Calculations on a C atom (in CH3; bonded to 3 H, and to Si of the surface) of reacted GaMe3 (split into C2H6Ga (on Si) and CH3 (on Si)) on clean Si(111)(2×2), adatom–rest-atom model (adsorbate coverage of 0.65 per nm²) with r²SCAN on r²SCAN+rVV10 geometries (remark: the real surface's full reconstruction is left out; other products may be lower) yield a Bader charge of C (ground state) of -0.71 e, a Bader charge of C (with the core hole, counting its charge) of -1.40 e and an adsorbate's gain of Bader electrons with the core hole (which overstates the charge transfer) of 0.30.

Calculations on one HCl molecule in vitreous TiSi2O6 (at one cell's bottleneck, in a ring of 2 Ti, 4 Si and 6 O atoms, centred 1.8 Å from the nearest atom of the undisturbed glass, closest contact H to O 2.14 Å) with transition-state theory on r²SCAN+rVV10 (remark: not checked against measurements; a learned potential made the glass; may hold only below about 10^5 Pa; for the intact gas, which may also react with the glass; uncertain by an order of magnitude or more; a real film may be far more permeable) yield a log10 of the permeability in mol/(m s Pa) (that cell's, dilute gas, 25 °C) of -39.7.

Calculations on the band of the O-H stretch of weakly hydrogen-bonded OH bonded to Si (the higher in wavenumber of 2 such; 2 modes per cell) at the reacting site before the step Zr-O-H* + HfCl4 → Zr-O-HfCl3* + HCl (earlier: ZrCl4 binds at O-H and loses Cl as HCl, then H2O replaces the grafted group's Cl with OH, releasing HCl (three times)) on α-cristobalite SiO2(101) with 4.9 single silanols per nm² (1.6 nm² cell) with GGA-PBEsol (remark: not checked against measurements) yield an infrared intensity (per cell, field normal to the surface) of 13 km/mol.

Calculations on the Si-N hydrolysis step in acidic wet etching of SiCN (modeled by the Si(OH)3-N(CH3)SiH3 cluster) with aqueous H3O⁺ (3 extra explicit H2O, [etchant] = 1 M, associative pathway) with LC-ωPBE-D3(BJ)/SMD//B3LYP-D4 (remark: this method missed its lab check; ωB97M-V's Si-N barriers are far below those from measured etch rates) yield a Gibbs energy barrier at 25 °C (largest rise from the reactants or any minimum reached first) of 36.2 kJ/mol and a log10 of the Eyring rate per bond in s⁻¹ (25 °C, 1 mol/L of etchant) of 6.5.